Within GGA-PBEsol, AgGaOS in P3m1 (at 7.5 GPa) is found to have a change in volume of -7.419 %. Within GGA-PBEsol, AgLiSb2F12 in R-3m (at 10 GPa) is found to have a change in volume of -16.18 %. Within GGA-PBEsol, PtCoO2 delafossite (1.5 GPa) is found to have a change in volume of -0.562 %. Within GGA-PBE, Ca2CuSbO4 in P4/mmm, #123 (20 GPa) is found to have a change in volume of -15.59 %. Within GGA-PBEsol, CuPt-ordered InGaP2 in R3m (at 1.5 GPa) is found to have a change in volume of -1.934 %. lanthanum lutetium oxide (LaLuO3) in R-3c, #167 (4 GPa) was studied in GGA-PBEsol, where its change in volume equals -2.664 %. Within PBE+D3(BJ), BiSbSeTe2 in R3m, #160 (3 GPa) is found to have a change in volume of -5.932 %. ZrTaWN3 in P3m1, #156 (10 GPa) was studied in r²SCAN, where its change in volume equals -2.866 %. W4S7Se in P3m1 (at 0.5 GPa) was studied in PBE+D3(BJ), where its change in volume equals -0.916 %. Within PBE+D3(BJ), gamma-indium monoselenide in R3m, #160 (1.5 GPa) is found to have a change in volume of -4.664 %. Within r²SCAN, MoRuN in I-4m2, #119 (8 GPa) is found to have a change in volume of -2.735 %. Within r²SCAN, Pb2Cd3ZnSe6 in P4/mmm (at 1 GPa) is found to have a change in volume of -1.625 %. Sr2GeMnO6 in P-3m1 (at 1.5 GPa) was studied in GGA-PBEsol (remark: not the ground state), where its change in volume equals -1.554 %. Ni3Cu3Sn2 in R-3m, #166 (10 GPa) was studied in GGA-PBE, where its change in volume equals -6.072 %. SrCaO2 in R-3m (at 6 GPa) was studied in GGA-PBE, where its change in volume equals -5.513 %. PbCdS2 in P3m1, #156 (1 GPa) was studied in GGA-PBE, where its change in volume equals -2.458 %. Within GGA-PBEsol, wurtzite zinc oxide in P63mc, #186 (4 GPa) is found to have a change in volume of -2.542 %. In2Al2O3S3 in R3, #146 (10 GPa) was studied in GGA-PBE, where its change in volume equals -8.572 %. Fe8CuNi3 in P-3m1, #164 (4 GPa) was studied in GGA-PBEsol, where its change in volume equals -2.054 %. CoNi4Cu5 in P-6m2, #187 (5 GPa) was studied in GGA-PBEsol, where its change in volume equals -2.388 %. Sn6PAs3 in R-3m, #166 (0.5 GPa) was studied in GGA-PBEsol, where its change in volume equals -1.002 %. Within GGA-PBEsol, HZO (HfZrO4) in P-4m2, #115 (4 GPa) is found to have a change in volume of -1.930 %. Si3C2Sn in P3m1 (at 2 GPa) was studied in rev-vdW-DF2, where its change in volume equals -3.871 %. Ca2ZrTiO6 in P4/mmm (at 3 GPa) was studied in GGA-PBE, where its change in volume equals -1.775 %.